Calculated properties

the gas-phase dissociation Zr(allyl)Cl3⁻ → ZrCl3⁻ + allyl
functional: ωB97M-V//ωB97X-D3(BJ)
remark: not checked against measurements; a ground state's spin is unsure
dissociation energy (T = 0 K): 2.97 eV

the gas-phase dissociation Mn(MeCp)⁻ → Mn + MeCp⁻
functional: ωB97M-V//ωB97X-D3(BJ)
remark: not checked against measurements
dissociation energy (T = 0 K): 1.22 eV

anion dissociation (SiF₃(NH₂)⁻ → SiF₂(NH₂)⁻ + F, gas phase)
functional: ωB97M-V//ωB97X-D3(BJ)
remark: not checked against measurements; the ion is at best metastable; a dipole-bound anion wouldn't show in this basis
dissociation energy (T = 0 K): 4.38 eV

gas-phase dissociation Hf(NMe2)2(OiPr)⁻ → Hf(NMe2)(OiPr)⁻ + NMe2
functional: ωB97M-V//ωB97X-D3(BJ)
remark: not checked against measurements
dissociation energy (T = 0 K): 3.81 eV

gas-phase dissociation GaCl2(dmae)⁻ (rearranged) → GaCl(dmae) + Cl⁻, dmae: 2-dimethylaminoethoxo
functional: ωB97M-V//ωB97X-D3(BJ)
remark: not checked against measurements
dissociation energy (T = 0 K): 1.39 eV

gas-phase dissociation BiMe⁻ → Bi + CH3⁻
functional: ωB97M-V//ωB97X-D3(BJ)
remark: not checked against measurements
dissociation energy (T = 0 K): 2.84 eV

gas-phase dissociation iPr-amd⁺ (rearranged) → (CH3)2CHNC(CH3)N⁺ (rearranged) + iPr, parent molecule: the neutral radical of the N,N'-diisopropylacetamidinato ligand
functional: ωB97M-V//ωB97X-D3(BJ)
remark: not checked against measurements
dissociation energy (T = 0 K): 3.19 eV

the gas-phase dissociation GeH(NH2)⁺ → GeH + NH2⁺
functional: ωB97M-V//ωB97X-D3(BJ)
remark: not checked against measurements
dissociation energy (T = 0 K): 6.14 eV